Computed values

Sr₂HfSnO₆ [Fm3̄m] was studied in HSE06, where its calculated minimum direct band gap equals 5.76 eV, its calculated E_g (with SOC) equals 5.76 eV and its calculated smallest direct gap including spin–orbit coupling (SOC) equals 5.76 eV.

Within r²SCAN, Na₂CaPuO₄ [P2/m] is found to have a calculated minimum direct band gap of 1.49 eV and a calculated E_g (with SOC) of 1.21 eV.

Rb2LiAlCl6 [Fm-3m] was studied in HSE06, where its calculated minimum direct band gap equals 5.50 eV and its calculated E_g (with SOC) equals 5.48 eV.

Within HSE06, anti-ReO3 cuprous nitride is found to have a calculated minimum direct band gap of 1.60 eV and a calculated E_g (with SOC) of 0.80 eV. Experimentally, it has a band gap of 1.75 eV. Experimentally, Cu3N (Pm-3m) has a smallest direct gap of 1.77 eV (direct Tauc gap, N-rich film sputtered in N2+Ar at 3.5 Pa, surface oxidised, transmission).

Within HSE06, Bi₆GaNb₃O₁₈ [P1] is found to have a calculated minimum direct band gap of 3.82 eV, a calculated E_g (with SOC) of 3.61 eV and a calculated smallest direct gap including spin–orbit coupling (SOC) of 3.78 eV.

Within HSE06, calcium hexafluorotitanate (CaTiF₆) [R3̄] is found to have a calculated minimum direct band gap of 7.20 eV and a calculated E_g (with SOC) of 7.18 eV.

RbPSeS₂ [Immm] was studied in HSE06, where its calculated minimum direct band gap equals 2.34 eV and its calculated E_g (with SOC) equals 2.30 eV.

Within r²SCAN, Na₂MgTeS₄ [Imma] is found to have a calculated minimum direct band gap of 1.35 eV and a calculated E_g (with SOC) of 0.75 eV.

Within r²SCAN+rVV10, Rb₃Pr₂YSe₆ [C2/m] (remark: 4f levels left out) is found to have a calculated minimum direct band gap of 2.57 eV.

yttrium hexacyanocobaltate (YCo(CN)₆) [P6₃/mmc] was studied in HSE06, where its calculated minimum direct band gap equals 6.25 eV and its calculated E_g (with SOC) equals 6.08 eV.

Within r²SCAN+rVV10, BaCuAsSe₃ [P2₁/m] is found to have a calculated minimum direct band gap of 0.24 eV.

Within HSE06, Sr4MgRe2O12 [R-3m] is found to have a calculated minimum direct band gap of 3.26 eV, a calculated E_g (with SOC) of 3.17 eV and a calculated smallest direct gap including spin–orbit coupling (SOC) of 3.22 eV.

pyrochlore holmium stannate was studied in GW (G0W0 from r²SCAN) (remark: 4f levels left out), where its calculated minimum direct band gap equals 5.14 eV, its quasiparticle renormalization factor Z at the VBM equals 0.78, its Z_CBM equals 0.84, its calculated E_g (with SOC) equals 5.12 eV and its calculated smallest direct gap including spin–orbit coupling (SOC) equals 5.12 eV.

Within HSE06, NaTmS₂ [R3̄m] (remark: 4f levels left out) is found to have a calculated minimum direct band gap of 4.27 eV.

Within HSE06, Pb₂(CN₂)Br₂ [C2/m] is found to have a calculated minimum direct band gap of 3.16 eV, a calculated E_g (with SOC) of 2.78 eV and a calculated smallest direct gap including spin–orbit coupling (SOC) of 2.84 eV.

Within HSE06, alpha-KAl(NH₂)₄ is found to have a calculated minimum direct band gap of 4.63 eV and a calculated E_g (with SOC) of 4.43 eV.

Within HSE06, SrAg₂CuCl₆ [P1] is found to have a calculated minimum direct band gap of 1.84 eV.

Within HSE06, NaCa2LaSe4 [P2/m] is found to have a calculated minimum direct band gap of 2.13 eV, a calculated E_g (with SOC) of 2.02 eV and a calculated smallest direct gap including spin–orbit coupling (SOC) of 2.02 eV.

Within HSE06, Li₃FeIn₂O₆ [C2/m] is found to have a calculated minimum direct band gap of 3.70 eV.

BiTiWO₆ [C2] was studied in HSE06, where its calculated minimum direct band gap equals 0.95 eV.

Sr3YRhO6 [R-3c] was studied in HSE06, where its calculated minimum direct band gap equals 4.16 eV and its calculated E_g (with SOC) equals 4.07 eV.

Within HSE06, PbV(OH)₂F₃ [P1̄] is found to have a calculated minimum direct band gap of 3.49 eV and a calculated E_g (with SOC) of 3.41 eV.

AcOsH₅ [Cmcm] was studied in r²SCAN, where its calculated minimum direct band gap equals 1.81 eV and its calculated E_g (with SOC) equals 1.65 eV.

CdPtF₆ [R3̄] was studied in GW (G0W0 from r²SCAN), where its calculated minimum direct band gap equals 5.91 eV, its quasiparticle renormalization factor Z at the VBM equals 0.78, its Z_CBM equals 0.80, its calculated E_g (with SOC) equals 5.70 eV and its calculated smallest direct gap including spin–orbit coupling (SOC) equals 5.77 eV.

C30H16Cl2CuN4O4 [P-1] was studied in HSE06, where its calculated minimum direct band gap equals 2.38 eV.

Within HSE06, Bi7Ru3O18 [Cm] is found to have a calculated minimum direct band gap of 1.49 eV.

Within HSE06, KHg₂O₂I [P6₂22] is found to have a calculated minimum direct band gap of 3.16 eV, a calculated E_g (with SOC) of 2.70 eV and a calculated smallest direct gap including spin–orbit coupling (SOC) of 3.02 eV.

Within HSE06, RbPbTmCl6 [P312] (remark: 4f levels left out) is found to have a calculated minimum direct band gap of 5.63 eV.

Within HSE06, SCBO (SrCu₂(BO₃)₂) [I4̄2m] is found to have a calculated minimum direct band gap of 3.86 eV.

Within r²SCAN, Cu₂ZrSn₂S₅ [C2/m] is found to have a calculated minimum direct band gap of 0.79 eV and a calculated E_g (with SOC) of 0.34 eV.

SrPbSiS₄ [P2₁/m] was studied in HSE06, where its calculated minimum direct band gap equals 3.46 eV, its calculated E_g (with SOC) equals 2.93 eV and its calculated smallest direct gap including spin–orbit coupling (SOC) equals 3.09 eV.

ZnPO₃F [P1̄] was studied in r²SCAN, where its calculated minimum direct band gap equals 5.05 eV.